DFT results

Within r2SCAN+D3(BJ), KB3S5 [P1] (+2.4% uniaxial strain along [010], other dimensions held) is found to have a strain energy E_s of 5.129 meV per atom and an axial stress under uniaxial loading (tensile positive) of 3.332 GPa.